## polar orthorhombic zirconia, As-for-Zr substitution
DD-RSH-CAM results
remark: this method missed its lab check
highest stable charge state: 1 e
minimum stable charge q_min: -1 e

## wurtzite beryllium oxide, Mo-for-Be substitution
r2SCAN with HSE06 band edges results
remark: a further charge may be stable; the carriers may be the host's own; a charge may not be stable
highest stable charge state: 4 e

## 4H-silicon carbide in P63mc, Co-for-C substitution, on the 2a site with 4 Si neighbours at a mean 1.89 Å
r2SCAN with HSE06 band edges results
remark: this method missed its lab check
highest stable charge state: 2 e
minimum stable charge q_min: -1 e

## zinc-blende InP in F-43m, Ir on In's site
DD-RSH-CAM results
highest stable charge state: 2 e
minimum stable charge q_min: -1 e

## rhombohedral aluminum fluoride, Cu at an interstitial site
DD-RSH-CAM results
remark: a lower state may be missing; the carriers may be the host's own; a charge may not be stable; a further charge may be stable; this method missed its lab check
highest stable charge state: 3 e

## alpha-SnO in P4/nmm, interstitial As
HSE06 results
remark: a lower state may be missing; this method missed its lab check
highest stable charge state: 0.00 e
minimum stable charge q_min: -1 e

## alpha-alumina in R-3c, Si at an interstitial site
DD-RSH-CAM results
remark: a lower state may be missing; this method missed its lab check
highest stable charge state: 4 e
minimum stable charge q_min: -4 e

## Al7BN8 in Cm, Ti-for-B substitution, an ordered alloy
r2SCAN with HSE06 band edges results
remark: this method missed its lab check
highest stable charge state: 1 e
minimum stable charge q_min: -1 e

## α-gallium oxide, Y-for-Ga substitution
DD-RSH-CAM results
remark: the carriers may be the host's own; a charge may not be stable
highest stable charge state: 2 e

## 2H-WSe2 in P63/mmc, interstitial Na
HSE06 results
remark: a lower state may be missing; this method missed its lab check
highest stable charge state: 1 e
minimum stable charge q_min: 0.00 e

## CuAu-ordered GaAlAs2 in P-4m2, interstitial W, an ordered alloy
r2SCAN with HSE06 band edges results
remark: a lower state may be missing; a charge may not be stable
highest stable charge state: 3 e

## ordered Hf0.5Zr0.5O2 in P-1, B-for-O substitution, an ordered alloy, on the 2i site with 1 Hf + 2 Zr + 1 O neighbours at a mean 2.20 Å
r2SCAN with HSE06 band edges results
remark: a further charge may be stable
highest stable charge state: 5 e
minimum stable charge q_min: -3 e

## α-silicon nitride, Au at an interstitial site
HSE06 results
remark: a lower state may be missing; a further charge may be stable; this method missed its lab check
highest stable charge state: 1 e

## ordered In0.75Al0.25As in P-43m, Mo at an interstitial site, an ordered alloy
HSE06 results
remark: a lower state may be missing; a charge may not be stable; a further charge may be stable; this method missed its lab check
highest stable charge state: 3 e

## zinc-blende Ge0.5Si0.5, Ir-for-Si substitution
DD-RSH-CAM results
highest stable charge state: 1 e
minimum stable charge q_min: -1 e

## wurtzite cadmium selenide, As-for-Cd substitution
r2SCAN+rVV10 with HSE06 band edges results
remark: a charge may not be stable; a further charge may be stable
highest stable charge state: 2 e